Computed values

rev-vdW-DF2 run on the reaction SiCl2F2* → SiClF2* + Cl* on Ni/Si-terminated NiSi(010) (axes b < a < c) (remark: not checked against measurements) finished: ΔE_rxn (species adsorbed separately) = -1.07 eV
rev-vdW-DF2//r2SCAN+rVV10 run on clean Ge(001)-(2×1), reaction P (second layer) + Ge (top layer) → P (top layer) + Ge (second layer) (direct exchange between the top two layers; the two bonded atoms swap places directly, with no adatom or vacancy to help), surface cell area 2.56 nm² (remark: not checked against measurements; the reference surface relaxed to a lower form) finished: net energy change on reaction, ΔE = -0.04 eV, best-site reaction energy to the product, among the sites sampled = -0.07 eV
rev-vdW-DF2 run on the reaction MoOCl4* + SiCl3* → MoOCl3* + SiCl4* on Si-terminated Mo5Si3(110) (remark: this method puts whole depositions too far uphill; a bond is so stretched that an adsorbate may be little more than its pieces) finished: ΔE_rxn (species adsorbed separately) = 0.43 eV
rev-vdW-DF2 run on reaction Al(CH3CH(CH2)CH3)3* + CuI* → Al(CH3CH(CH2)CH3)3I* + Cu* on Al/Cu-terminated θ-CuAl2(101) (remark: this method puts whole depositions too far uphill) finished: ΔE_rxn (species adsorbed separately) = 0.17 eV
optB88-vdW//rev-vdW-DF2 run on BH3* + F* → BH2* + HF* on Ir(211) predosed to 12.8 F per nm², 1.09 nm² surface supercell (remark: not checked against measurements; the layer rearranges into a higher form than its reference, and a lower one may exist; a bond is so stretched that an adsorbate may be little more than its pieces; an adsorbed state may be short-lived) finished: ΔE_rxn (species adsorbed separately) = -0.68 eV
RPBE//r2SCAN+rVV10 run on clean w-ZnO(10-10), reaction Ta(NMe2)5 → Ta(NMe2)4* + NMe2* (dissociative adsorption), surface cell area 1.34 nm² (remark: not checked against measurements; a structure isn't fully relaxed; charge probably enters the slab's conduction band, so it's sensitive to the k-mesh and method) finished: reaction energy ΔE, separated reactants → product, at the most favorable site found = 0.24 eV
optB88-vdW//rev-vdW-DF2 run on SiH3CH3* ⟶ CH3* + SiH3* on Ru/Si-terminated RuSi(110) with the CsCl structure and an Si areal density of 14.4 per nm², 0.97 nm² surface supercell (remark: not checked against measurements; the surface itself rearranges; the layer rearranges into a higher form than its reference, and a lower one may exist) finished: ΔE_rxn (species adsorbed separately) = -0.54 eV
rev-vdW-DF2 run on reaction HfH(cyclo[CCHCHCHCH])(NH)* → Hf(cyclo[CCHCHCHCH])(NH)* + H* on Hf/N-terminated HfN(100) (remark: this method puts whole depositions too far uphill) finished: ΔE_rxn (species adsorbed separately) = 0.96 eV
r2SCAN+rVV10//rev-vdW-DF2 run on reaction Ti(cyclo[CCHCHCHCH])* → Ti* + cyclo[CCHCHCHCH]* on Si/Ti-terminated C54-TiSi2(131) (axes a < b < c) (remark: this method puts whole depositions too far uphill) finished: ΔE_rxn (species adsorbed separately) = 0.49 eV
optB88-vdW//rev-vdW-DF2 run on decomposition of adsorbed N(CH3)2 to adsorbed CH3NCH2 and adsorbed H on silicon-terminated TaSi2(10-12) with 11.8 preadsorbed silicon atoms per square nanometer, 1.53 nm² surface supercell (remark: not checked against measurements) finished: ΔE_rxn (species adsorbed separately) = -0.24 eV
ωB97M-V//r2SCAN+rVV10 run on amorphous Ta2O5 with a surface OH concentration of 4.7 per nm², reaction O-H* + O-Ti(OiPr)3* → (O)2Ti(OiPr)2* + iPrOH (later ligand exchange; following O-H* + Ti(OiPr)4 → O-Ti(OiPr)3* + iPrOH; the grafted Ti is bonded to two O and one OH of the surface), surface cell area 1.27 nm² (remark: not checked against measurements; one patch of a glass that a learned potential made; the initial surface has a lower form) finished: ΔE to the non-interacting products (reaction energy) = 1.78 eV, energy of reaction to the separated products, best of the sites examined = 0.84 eV, ΔE(ads. products), pre-desorption reaction energy = -0.10 eV
rev-vdW-DF2//r2SCAN+rVV10 run on H-Ge(110) surface with each top Ge atom singly terminated, etch step (*Ge)GeF3 → *GeF + GeF2(g) (GeF2 leaving; once the site has reacted with 2 HF), 1.36 nm² supercell (remark: r2SCAN+rVV10 missed its lab check on desorption; may include the relief of strain in an etched pit) finished: net energy change of the reaction ending in isolated products = -0.04 eV
r2SCAN+rVV10 run on fluorinated β-Ga2O3(010), with 11.6 F per nm², ligand transfer F* + GaCl3 → Cl* + GaFCl2, which hands Cl to a top Ga atom (originally bonded to 3 F and 2 O), 1.37 nm² cell (remark: not checked against measurements; the ligand ends on another atom; the surface is metastable, as it has a lower form) finished: ΔE_rxn from the most strongly bound state found to the separated products = 2.18 eV
rev-vdW-DF2//r2SCAN+rVV10 run on hydroxylated α-cristobalite SiO2(101) with 4.9 single silanols per nm², reaction O-MoCl4* + H2O2 → O-MoCl3(OOH)* + HCl (co-reactant's ligand exchange; following O-H* + MoCl5 → O-MoCl4* + HCl; the grafted Mo is bonded to one O of the surface), surface cell area 1.63 nm² (remark: not checked against measurements; other bonds change too) finished: ΔE_rxn from the separated reactants to the separated products = -0.06 eV, E(adsorbed products) − E(separated reactants), before desorption = -0.49 eV, desorption energy E_des (gaseous product) = 0.43 eV
rev-vdW-DF2 on r2SCAN+rVV10 geometries run on amorphous In2O3, reaction In-O + HBr → In-Br + H-O of one molecule with one In-O bond, lowest found in a search over such bonds (remark: the same calculation in r2SCAN+rVV10 missed its lab check on reaction energies; a learned potential made the glass; the search is unsure in glasses with a metal; the attacked bond doesn't fully break) finished: ΔE_rxn (vs. free molecule + empty glass, negative = favourable) = 0.12 eV
r2SCAN+rVV10//rev-vdW-DF2 run on decomposition of surface-bound CH3OH to surface-bound CH3O and H on Mo(110) with 10.7 coadsorbed O atoms per nm², 1.12 nm² surface supercell (remark: not checked against measurements; the layer rearranges into a lower form than its reference; the layer has a lower arrangement that the search missed) finished: ΔE_rxn (species adsorbed separately) = -1.39 eV
RPBE//rev-vdW-DF2 run on the reaction Al(CH3)3Cl* → Al(CH3)3* + Cl* on Ni(111) (remark: this method puts whole depositions too far uphill; a bond is so stretched that an adsorbate may be little more than its pieces) finished: ΔE_rxn (species adsorbed separately) = -0.18 eV
r2SCAN+rVV10 run on amorphous Si3N4 with 4.3 F and 4.3 NH per nm², etch step (*N)2(*NH)SiF + HF(g) + NH3(g) → (*N)2SiF2···*NH2 + NH3(g) (HF adding across the Si-N back bond (to *NH), with NH3 as the proton's relay), at the Si that starts bonded to F at 1.59, N at 1.69, N at 1.80 and N at 1.84 Å, 1.16 nm² cell (remark: not checked against measurements; its edge-sharing tetrahedra may be unusually reactive; one patch of a glass that a learned potential made; one site of one small amorphous model; other bonds change too; the surface is metastable, as it has a lower form) finished: ΔE (separated reactants → separated products) = -2.92 eV, reaction energy ΔEr (free reactants to adsorbed products, desorption excluded) = -3.64 eV, desorption energy E_des of the volatile product = 0.72 eV
RPBE//rev-vdW-DF2 run on the reaction SiHCl3* → SiHCl2* + Cl* on Si-terminated CoSi2(111) precovered with 9.0 Cl per nm², 1.12 nm² cell (remark: not checked against measurements; the surface itself rearranges; the layer rearranges into a higher form than its reference, and a lower one may exist; may include a further rebuilding of the surface) finished: ΔE_rxn (species adsorbed separately) = 3.75 eV
rev-vdW-DF2 run on the reaction Al(CH3)3Cl* → Al(CH3)2Cl* + CH3* on Al-terminated D023-ZrAl3(110) (remark: this method puts whole depositions too far uphill) finished: ΔE_rxn (species adsorbed separately) = -0.69 eV
rev-vdW-DF2 run on bond scission of adsorbed HCHO that gives CH2* and O* on rhodium (100) (remark: not checked against measurements) finished: ΔE_rxn (species adsorbed separately) = -0.02 eV
ωB97M-V//r2SCAN+rVV10 run on clean InAs(110) surface, etch step *InF + F2(g) → *InF-F + F (on 1 As), where F is shared with In (F2 splitting its F-F bond; once the site has reacted with 1 F2), surface unit cell of 1.57 nm² (remark: not checked against measurements) finished: energy of the product relative to the separated reactants = -5.60 eV
ωB97M-V//r2SCAN+rVV10 run on AlN(0001)-2×2, N adatom structure, H-covered, reaction GeH4(g) + H* → GeH3* + H2(g) (exchange with a surface group; the molecule's H atom bonds to the surface group's H atom, and the rest of the molecule stays on the surface) at a surface N adatom, surface cell area 1.00 nm² (remark: not checked against measurements; other bonds change too; the product isn't quite the equation's) finished: ΔE_rxn from the separated reactants to the separated products = 2.41 eV, desorption energy E_des (gaseous product) = 0.10 eV
rev-vdW-DF2 run on CHCHCHCHC* → CCHCHCHC* + H* on Al/Ru-terminated RuAl(110) (remark: not checked against measurements) finished: ΔE_rxn (species adsorbed separately) = -0.61 eV
optB88-vdW//rev-vdW-DF2 run on the reaction H2O* → OH* + H* on Ru(10-15) precovered with 1.2 dmbd per nm², 1.69 nm² cell, dmbd: 2,3-dimethylbutadiene (remark: not checked against measurements) finished: ΔE_rxn (species adsorbed separately) = -0.95 eV
r2SCAN+rVV10//rev-vdW-DF2 run on reaction Al(C2H5)2(EtCp)* → Al(C2H5)(EtCp)* + C2H5* on Al-terminated NiAl(100) (remark: this method puts whole depositions too far uphill; an adsorbate's ring lies on the surface, and has nearly left its metal) finished: ΔE_rxn (species adsorbed separately) = -0.25 eV
r2SCAN on r2SCAN+rVV10 geometries run on amorphous GeSe network, reaction Ge-Se + H2O → Ge-OH + H-Se of one molecule with one Ge-Se bond, for a single 2.43 Å bond selected for its low transition-state energy, attacked Ge coordinated by 2 Se and 2 Ge, leaving Se by 2 Ge, Ge–Se–Ge angle 94° (remark: the same calculation in r2SCAN+rVV10 missed its lab check on reaction energies; a learned potential made the glass) finished: ΔE_rxn (vs. free molecule + empty glass, negative = favourable) = 0.44 eV
HSE06-D3(BJ)//r2SCAN+rVV10 run on α-AlF3(01-12) at its sixfold-coordinated site, ligand transfer F* + Al(C2H5)3 → C2H5* + AlF(C2H5)2, which hands C2H5 to a top Al atom (originally bonded to 6 F), surface unit cell of 1.92 nm² (remark: not checked against measurements; the product has a lower form) finished: ΔE_rxn from the most strongly bound state found to the separated products = 3.03 eV
r2SCAN on r2SCAN+rVV10 geometries run on amorphous As2Se3 network, reaction As-Se + NH3 → As-NH2 + H-Se of one molecule with one As-Se bond, one typical bond, r = 2.42 Å, θ(As–Se–As) = 100°, nearest neighbors of attacked As: 3 Se, of leaving Se: 2 As (remark: the same calculation in r2SCAN+rVV10 missed its lab check on reaction energies; a learned potential made the glass) finished: ΔE_rxn (vs. free molecule + empty glass, negative = favourable) = 1.50 eV
RPBE//rev-vdW-DF2 run on CH2CHCC* → CHCHCC* + H* on Si/Ti-terminated Ti5Si3(0001) (remark: not checked against measurements; the program warned about an electronic state) finished: ΔE_rxn (species adsorbed separately) = -0.61 eV
optB88-vdW//rev-vdW-DF2 run on SiF2* dissociation to SiF* + F* over Si-terminated HfSi(210) (lattice constants b < c < a) (remark: not checked against measurements) finished: ΔE_rxn (species adsorbed separately) = -0.08 eV
RPBE//rev-vdW-DF2 run on reaction Ti(CH3)2Cp2* + H* → Ti(CH3)2(Cp)* + CpH* on Si-terminated TiSi(210) (axes b < c < a) (remark: this method puts whole depositions too far uphill) finished: ΔE_rxn (species adsorbed separately) = 0.32 eV